Calculations on glide on (0001) with slip vector 1/3[2-1-10] in SiC [P6₃mc] (4H stacking, shuffle set, equibiaxially compressed by 2% in the plane) with DFT-r2SCAN (remark: not checked against measurements) yield an unstable stacking fault energy γ_usf with relaxation only normal to the slip plane of 4237 mJ/m², a fractional slip displacement at the energy maximum, relaxed only along the plane normal of 0.5 and a peak restoring shear stress from the GSFE curve, normal-only relaxation of 45.28 GPa. Calculations on the 60° perfect dislocation in ZnTe [F-43m] (Burgers vector 1/2⟨110⟩, line along ⟨110⟩, glide plane (111), core structure: glide set, with a 5/7 ring and a single period, dipole array with cores 21 Å apart) with DFT-r2SCAN (remark: not checked against measurements; the cell has little or no gap, so it may not be converged) yield an average dislocation energy per unit length for the tellurium and zinc cores, core and elastic terms included of 0.770 eV/Å. With r²SCAN+rVV10, we obtain for Mg-substituted m-phase Hf₀.₅Zr₀.₅O₂ (P21/c) with a Mg cation fraction of 3.12% and a compensating O-vacancy fraction of 1.56% (in-plane cell vectors of the polar phase's (001) plane scaled by 0% biaxial strain, own orientation of lowest energy, one special quasi-random Zr₁₆Hf₁₅MgO₆₃ cell) a theoretical density of 7.805 g/cm^3 and an effective polar optical phonon frequency of 349 1/cm. With DFT-r2SCAN, we obtain for wurtzite Al₀.₇₅Sc₀.₂₅N doped with 8.33% Ga on the cation sites ((0001) film, εxx = εyy = -3%, single SQS cell (Al₃₂Sc₁₂Ga₄N₄₈)) (remark: not checked against measurements) a lattice parameter a of 3.130 Å and a cell parameter c of 5.175 Å. Calculations on an In atom (bonded to 6 O at 2.13 to 2.38 Å) in amorphous InGaZnO_x (In/Ga/Zn molar ratio 3/1/2) (quenched structure 3, no defects) with LAK on r²SCAN geometries (remark: such values missed their lab check, which had only other elements; a learned potential made the glass) yield a ¹¹⁵In NMR quadrupolar coupling parameter C_Q of -96 MHz. Calculations on B3-type Al₀.₆₇Sc₀.₃₃N with Ga at 33.3% cation-site occupancy (zero stress, one Sc₁₆Al₁₆Ga₁₆N₄₈ special quasirandom structure (SQS)) with HSE06 on r²SCAN+rVV10 geometries (remark: this method missed its lab check) yield a calculated band gap (counting any defect levels) of 4.11 eV. With transition-state theory on rev-vdW-DF2//r²SCAN+rVV10, we obtain for the reaction O-H* + InCp → O-In* + CpH (InCp = (cyclopentadienyl)indium) on amorphous SiO2 with 4.1 OH per nm² (1.45 nm² cell, gas at 10 Pa) (remark: this method missed its lab check on sticking probabilities; one patch of a glass that a learned potential made; the adsorbed and transition states count from slightly different forms of the surface; the slab has a lower form) a log10 of the net rate per site in s⁻¹ at 150 °C, ignoring competing reactions of 1.2, a log10 of the net rate per site in s⁻¹ at 250 °C, ignoring competing reactions of 1.2, a log10 of the net rate per site in s⁻¹ at 350 °C, ignoring competing reactions of 1.1 and a log10 of the net rate per site in s⁻¹ at 450 °C, ignoring competing reactions of 1.2. With detailed balance with unit sticking on r²SCAN+rVV10//rev-vdW-DF2, we obtain for Rh(acac)(cod) adsorbed on Rh(111) (acac: acetylacetonate, cod: 1,5-cyclooctadiene) (remark: the same calculation in rev-vdW-DF2 missed its lab check on binding energies; the slab's lower magnetic state isn't used) a base-10 logarithm of the desorption rate constant in s⁻¹ at 200 °C of -16.0, a base-10 logarithm of the desorption rate constant in s⁻¹ at 300 °C of -9.7 and a base-10 logarithm of the desorption rate constant in s⁻¹ at 400 °C of -5.3. Calculations on MoCl5 adsorbed on a full inhibitor layer of butanethiol (bound by BuSH + OH* → C4H9S* + H2O; 3.3 per nm²) on amorphous HfO₂ with 6.7 OH per 100 Å² of surface (1.19 nm² surface unit cell) with optB88-vdW//r²SCAN+rVV10 (remark: not checked against measurements; includes a rearrangement of the surface; one patch of a glass that a learned potential made) yield an adsorption energy of the intact molecule, negative when bound of -1.67 eV. With ωB97M-V//ωB97X-D3(BJ), we obtain for the gas-phase dissociation SiH(NSi2H6)⁻ → SiH + NSi2H6⁻ (remark: not checked against measurements) a dissociation energy at 0 K of 2.42 eV. With DFT-r2SCAN, we obtain for W substituting for Si at the (211) twin boundary in C11b WSi2 (substituting for Si 2.0 Å from the boundary plane, one antisite atom per 0.85 nm²) (remark: not checked against measurements) a solute binding energy relative to a substitutional site in bulk WSi₂, negative if bound of -1.60 eV. With PBEsol on r²SCAN+rVV10 geometries, we obtain for nonstoichiometric perovskite CaTiO₃ missing 1 Ti and 2 O per 8-formula-unit supercell (lowest-energy config. found, stress = 0, SG P1, pseudocubic a ≤ b ≤ c) (remark: this method missed its lab check) an ion-clamped dielectric constant in the a direction of 5.32, an ε∞ (E ∥ b) of 5.38 and a cc component of the high-frequency dielectric tensor ε∞ of 5.36. With rev-vdW-DF2, we obtain for the Si(CH₃)(OH)* fragmentation step giving CH₃* + SiOH* on an Mo(110) slab (remark: not checked against measurements) a reaction energy at infinite separation of the adsorbed species of -0.46 eV. With r²SCAN-D4//ωB97X-D3(BJ), we obtain for the gas-phase dissociative electron attachment e⁻ + RhCp(C4H6) → RhCp⁻ + 1,3-C4H6 (ligand: butadiene) (remark: not checked against measurements) an Eth (thermochemical, 0 K) of 2.74 eV. With ωB97M-V//ωB97X-D3(BJ), we obtain for the silylation channel of the gas-phase BCl₃ + Si₂H₆ reaction leading to BCl₂SiH₃ + SiH₃Cl a κ_Eckart (highest TS, 100 °C) of 1, a κ_Eckart (highest TS, 200 °C) of 1, a κ_Eckart (highest TS, 300 °C) of 1 and a κ_Eckart (highest TS, 400 °C) of 1. With rev-vdW-DF2//r²SCAN+rVV10, we obtain for the removal of one surface atom as NiCl2(g) on Cl adsorbed on clean Ni(111), coverage 19.2 nm⁻² (surface unit cell of 0.62 nm²) (remark: not checked against measurements; a lower structure may exist; a rebuilt layer, which a real surface needn't reach; an upper bound; its electronic state is in doubt) a ΔE_removal at the most favorable site found, with any ligands drawn from the surface of 1.95 eV. Calculations on the reaction SiMe3(NMe2) → SiMe3* + NMe2* (dissociative adsorption) on bare rutile SnO2(110) (surface cell area 1.29 nm²) with rev-vdW-DF2//r²SCAN+rVV10 (remark: not checked against measurements; charge probably enters the slab's conduction band, so it's sensitive to the k-mesh and method; sensitive to the slab's thickness; the path was followed in a higher electronic state) yield a product energy referenced to the separated reactants of -2.49 eV. With scalar-relativistic Hartree-Fock, we obtain for an isolated neutral Tc–In atom pair (unrestricted formalism, lowest electronic state obtained) (remark: unlike r2SCAN's) a net number of unpaired electrons at 1.6 Å of 4. With scalar-relativistic CCSD(T), we obtain for an isolated pair of neutral P and Sb atoms (lowest electronic state found, relative to the separate atoms) (remark: not checked against measurements; less sure, as one determinant describes the pair poorly; the basis may hold a barely bound electron too tightly) an interatomic potential at 0.4 Å of 2636.5 eV. With RPBE//r²SCAN+rVV10, we obtain for the etch step HBr(g) → Br (on 3 Ta) + H (on 3 Ta) (HBr breaking its H-Br bond) on bare θ-TaN(0001), ending in Ta (surface unit cell of 0.89 nm²) (remark: not checked against measurements; its electronic state is in doubt; the surface is metastable, as it has a lower form) an energy of reaction, separated reactants to product of -3.24 eV. With r²SCAN with HSE06 band edges, we obtain for Ca on Ge's site in diamond-cubic Ge [Fd-3m] (remark: an unsure finite-size correction; spin-orbit coupling matters here, and is left out; not converged with the cell's size; this method missed its lab check) a (0/2−) transition level above the valence band of 0.23 eV and a (0/2−) transition level below the conduction band of 0.53 eV. With PBEsol on rescaled r²SCAN geometries, we obtain for one oxygen atom captured by a single vacancy in Cu [Fm-3m] (exposed to O₂ gas at 1 bar, equilibrium vacancy population, compound formation suppressed) (remark: not checked against measurements) a base-10 logarithm of the solid solubility of oxygen at 100 °C in atoms per matrix atom of -10.2, a base-10 logarithm of the solid solubility of oxygen at 400 °C in atoms per matrix atom of -7.1 and a base-10 logarithm of the solid solubility of oxygen at 800 °C in atoms per matrix atom of -5.6. Calculations on the hcp Ru(0001)/CsCl-type ScAl(110) interface (bottom-to-top order, 10:4 surface-cell match, maximum strain 0.9%, 6° twist between close-packed rows of successive crystals) with DFT-r2SCAN (remark: an idealized interface) yield a net Bader charge per unit area of the lower Ru of -9.2 e/nm² and a Q_Bader/A of the upper ScAl of 9.2 e/nm². With r²SCAN+rVV10, we obtain for a Cl atom (bonded to B, and to Ti of the surface; one of 3 alike) of intact adsorbed BCl3 on clean (001) face of TiSi₂ in the C54 structure (adsorbate coverage of 0.64 per nm²) (remark: the thin slab distorts; the surface is metastable, as it has a lower form) a chlorine–boron bond length of 1.91 Å, an adsorbate–substrate bond distance d(Cl–Ti) of 2.62 Å and a vertical distance above the highest heavy atom of the adsorbate-free surface of 2.5 Å. With DFT-r2SCAN, we obtain for an O atom (bonded to 2 In and 2 Ga; to 2 In and 1 Ga without the defect; 2.44 Å from the defect) at interstitial H (charge -1; as H on metal; nearest metals Ga at 1.8 Å, In at 2.0 Å, In at 2.7 Å, In at 3.0 Å and Ga at 3.0 Å) in amorphous In-Ga-Zn oxide (In:Ga:Zn = 2:2:1) (remark: not checked against measurements; a learned potential made the glass; usually not the lowest form at this charge; without the cell's charged background, about 0.2 eV higher per unit of positive charge; with the core hole its sign may differ) an initial-state O 1s core-level binding energy shift relative to the O average in the defect-free film of -0.12 eV and an O 1s binding energy shift without final-state effects, relative to the same atom in the absence of the defect of -0.47 eV. Calculations on the polar Pca2₁ phase of Hf₀.₅Zr₀.₅O₂ with 6.25 cat.% Ge (zero stress, one Hf₁₅Zr₁₅Ge₂O₆₄ special quasirandom structure (SQS)) with r²SCAN+rVV10 (remark: not checked against measurements) yield a mean optical dielectric constant of 4.85. Calculations on the acid ionization [Sb(C₆H₄O₂)(OH)(H₂O)](aq) ⇌ H⁺(aq) + [Sb(C₆H₄O₂)(OH)₂]⁻(aq) (ligand, in any protonation state: catecholate) with r²SCAN-D4/SMD//B3LYP-D4 with 12 explicit outer waters (remark: the same calculation in ωB97M-V/SMD missed its lab check; the method's mean absolute error on like measurements is 2.6 log units) yield a negative base-10 logarithm of the acid dissociation constant at 25 °C of 4.2. Calculations on an O atom (bonded to 1 In, 2 Ga and 1 Zn; 3.09 Å from the defect) at interstitial H (charge +1; as a hydroxyl; nearest metals Zn at 2.3 Å, Zn at 2.3 Å, In at 2.6 Å, Ga at 2.8 Å and In at 3.0 Å) in amorphous InGaZnO_x (In/Ga/Zn molar ratio 2/1/1) with HSE06 on r²SCAN geometries (remark: such values missed their lab check; a learned potential made the glass) yield a NQCC C_Q for ¹⁷O of -3.40 MHz. With B2GP-PLYP-D3(BJ)//ωB97X-D3(BJ), we obtain for the gas-phase dissociative ionization e⁻ + Mn(MeCp)(CO)2 → Mn(MeCp)(CO)⁺ + CO + 2 e⁻ (remark: not checked against measurements; a ground state's spin is unsure; spin-contaminated) an Eth (thermochemical, 0 K) of 7.47 eV. With LAK on r²SCAN geometries, we obtain for an O atom (bonded to 1 In and 2 Ga; 3.62 Å from the defect) at interstitial H (charge -1; as H on metal; nearest metals Ga at 1.6 Å, Zn at 2.9 Å, Ga at 3.2 Å, In at 3.2 Å and Ga at 3.3 Å) in glassy InGaZnO₄ (remark: such values missed their lab check; a learned potential made the glass; usually not the lowest form at this charge) a NQCC C_Q for ¹⁷O of 4.54 MHz. With optB88-vdW//rev-vdW-DF2, we obtain for the surface reaction HI* → H* + I* on the Si-terminated MnP-type RhSi(011) surface (axes b < a < c) (remark: the same calculation in rev-vdW-DF2 missed its lab check; the saddle is mainly another motion than the bond's breaking) an activation barrier relative to the adsorbed reactant of 0.18 eV and a TS energy vs. gas-phase reactant of -0.32 eV. With r²SCAN+rVV10, we obtain for the reaction HCl(g) → Cl(surface) + 1/2 H2(g) on Cl adsorbed on clean Ru(0001), coverage 11.9 nm⁻² (surface unit cell of 0.76 nm²) (remark: this method missed its lab check) an average reaction energy from zero to this coverage of -1.09 eV.